Calculated properties

Formula; Symmetry; Method; Density [g/cm³]
monoclinic Rb4La4HfOsTa6O28; Cm; r²SCANh; 6.92